Computed values

With r2SCAN + spin-orbit coupling, we obtain for electrons in Bi2O2Se (space group I4/mmm) (remark: The undoped crystal's own electrons and holes change the coefficient by 10 μV/K or more up to 10¹⁸ per cm³ at 600 K and up to 10¹⁹ at 900 K, and the second set's often at heavier doping and lower temperature too. Those values hang on the gap, and on giving electrons and holes the same relaxation time. r2SCAN usually makes a gap too narrow. HSE06 gives these bands a gap of 0.82 eV) a Seebeck coefficient at 600 K and a carrier concentration of 1e+18 cm⁻³ of -380 μV/K, a Seebeck coefficient at 600 K and a carrier concentration of 1e+19 cm⁻³ of -214 μV/K and a Seebeck coefficient at 600 K and a carrier concentration of 1e+20 cm⁻³ of -103 μV/K.

Calculations on conduction-band electrons in BiI<sub>3</sub> (bismuth triiodide) (space group #162) with HSE06 + spin-orbit coupling yield a Seebeck coefficient at 600 K and a carrier concentration of 1e+18 cm⁻³ of -462 μV/K, a Seebeck coefficient at 600 K and a carrier concentration of 1e+19 cm⁻³ of -269 μV/K, a Seebeck coefficient at 600 K and a carrier concentration of 1e+20 cm⁻³ of -112 μV/K and a Seebeck coefficient at 600 K and a carrier concentration of 1e+21 cm⁻³ of -52 μV/K.